Relaxed structures from a DFT study of one impact of a neutral 50 eV Ar atom on initially bare Si(100), with buckled dimers (p(2×2)), after adding 13.5 F per nm²; on a line that passes 1.98 Å from F 1.0 Å above the top and 0.81 Å from F 0.9 Å above the top

They can include metastable forms, forms that only their symmetry keeps from distorting, and reference structures, such as a clean host or a free molecule. Many lattices were held, and may come from another functional. Learned potentials proposed many of the starting structures, and made any amorphous part.

A slab after an impact (32 F, 32 H and 112 Si atoms), relaxed in r2SCAN with the first 64 atoms held:
176
Lattice="10.8715 10.8715 0 -10.8715 10.8715 0 0 0 24.9" pbc="T T F"
H -1.903 3.509 2
H 3.515 3.532 2.007
H -0.791 4.621 2
H 4.622 4.638 2.007
H -4.622 6.233 2.007
H 0.791 6.251 2
H -3.515 7.339 2.007
H 1.903 7.362 2
H -7.338 8.945 2
H 3.533 8.945 2
H -1.92 8.968 2.007
H 8.951 8.968 2.007
H -6.227 10.056 2
H -0.814 10.074 2.007
H 4.644 10.056 2
H 10.057 10.074 2.007
H -10.057 11.669 2.007
H -4.644 11.687 2
H 0.814 11.669 2.007
H 6.227 11.687 2
H -8.951 12.775 2.007
H -3.533 12.798 2
H 1.92 12.775 2.007
H 7.338 12.798 2
H -1.903 14.381 2
H 3.515 14.404 2.007
H -0.791 15.492 2
H 4.621 15.51 2.007
H -4.622 17.105 2.007
H 0.791 17.123 2
H -3.515 18.211 2.007
H 1.903 18.234 2
Si 0 0 2.928
Si -2.718 2.718 2.928
Si 2.718 2.718 2.928
Si -5.436 5.436 2.928
Si 0 5.436 2.928
Si 5.436 5.436 2.928
Si -8.154 8.154 2.928
Si -2.718 8.154 2.928
Si 2.718 8.154 2.928
Si 8.154 8.154 2.928
Si -5.436 10.872 2.928
Si 0 10.872 2.928
Si 5.436 10.872 2.928
Si -2.718 13.589 2.928
Si 2.718 13.589 2.928
Si 0 16.307 2.928
Si -1.359 1.359 4.287
Si -4.077 4.077 4.287
Si 1.359 4.077 4.287
Si -6.795 6.795 4.287
Si -1.359 6.795 4.287
Si 4.077 6.795 4.287
Si -9.513 9.513 4.287
Si -4.077 9.513 4.287
Si 1.359 9.513 4.287
Si 6.795 9.513 4.287
Si -6.795 12.231 4.287
Si -1.359 12.231 4.287
Si 4.077 12.231 4.287
Si -4.077 14.948 4.287
Si 1.359 14.948 4.287
Si -1.359 17.666 4.287
F -4.066 17.667 4.191
Si -0.025 19.047 5.546
Si 0.013 2.698 5.65
Si 2.688 5.471 5.645
Si -5.413 8.134 5.601
Si 0.021 8.153 5.594
Si 8.141 10.887 5.629
Si -5.443 13.589 5.589
Si 5.45 13.591 5.577
Si 2.682 16.327 5.585
Si -2.672 5.407 5.667
Si 5.403 8.161 5.677
Si -8.152 10.87 5.695
Si -2.723 10.881 5.665
Si 2.719 10.853 5.71
Si -0.036 13.621 5.668
Si -2.771 16.347 5.684
Si -1.281 9.511 6.945
Si -6.804 14.935 6.932
Si 4.056 14.952 6.898
Si 1.236 17.66 6.864
Si -1.342 20.346 6.933
Si -4.022 6.837 6.965
Si 1.336 6.856 7.009
Si -6.707 9.48 6.988
Si -4.163 12.243 6.981
Si 1.319 12.251 7.003
Si 6.758 12.253 6.95
Si 1.34 1.367 7.086
Si -1.285 4.062 7.064
Si 6.713 6.811 7.085
Si 4.063 9.476 7.145
Si -1.41 14.951 7.077
Si 2.937 18.664 8.038
Si -5.141 5.225 8.253
Si -2.661 8.204 8.297
Si 8.175 8.173 8.317
Si 8.2 13.486 8.311
Si 2.766 13.569 8.294
Si 2.72 2.787 8.373
Si 5.317 5.407 8.392
Si 0.049 5.494 8.407
Si -5.433 10.85 8.422
Si -0.011 10.893 8.394
Si 5.447 10.952 8.39
Si -2.832 13.566 8.389
Si 0.024 16.349 8.364
Si -0.012 21.645 8.385
Si 2.602 8.142 8.55
Si 3.684 16.698 8.891
Si -3.549 9.988 9.546
Si 7.289 9.985 9.53
Si 9.037 11.692 9.522
Si -1.873 11.762 9.53
Si 1.848 15.344 9.475
Si 1.841 4.586 9.669
Si 3.57 6.299 9.741
Si -1.424 6.805 9.724
Si -6.928 12.136 9.688
Si 3.833 12.05 9.707
Si 6.929 14.768 9.745
Si -1.337 17.722 9.73
Si -4.226 14.896 9.758
Si 1.136 9.494 9.913
Si -8.272 8.343 10.256
Si 0.825 20.684 10.369
Si 4.991 13.783 10.502
F -6.872 9.003 10.712
Si -3.058 5.685 10.95
Si -2.983 16.528 10.868
Si -5.734 13.591 11.035
F -4.283 6.723 11.085
F 6.885 6.911 11.097
Si -0.69 8.532 11.116
Si -8.611 11.421 11.207
F -0.681 3.605 11.264
F 4.063 9.794 11.287
F -0.281 14.142 11.266
F 2.429 17.98 11.27
F 1.394 1.88 11.439
Si -0.883 19.396 11.369
Si 1.037 14.978 11.611
Si 0.684 4.341 11.689
Si -2.734 9.691 11.702
Si 2.535 10.054 11.706
F -6.989 14.393 11.663
F 4.368 14.689 11.666
Si 7.925 9.673 11.766
Si 8.688 11.846 11.842
Si -1.741 11.763 11.887
Si 4.181 6.37 12.046
F 0.193 5.807 12.051
F 7.495 12.912 12.069
F -5.022 12.889 12.27
F -2.461 16.05 12.29
F 0.534 16.312 12.282
F -2.616 5.306 12.429
F 5.334 5.346 12.452
F 2.456 11.434 12.468
F -0.255 11.647 12.464
F -0.258 8.184 12.625
F -8.004 11.005 12.62
F 4.688 7.73 12.652
F -2.393 12.991 12.653
F 1.866 14.161 12.666
F 2.245 8.962 12.821
F -0.382 18.886 12.808
F -1.046 1.364 12.877
F 2.896 5.92 12.858
F -3.412 8.822 12.862
F 7.118 9.011 12.974
F 1.18 3.757 13.06
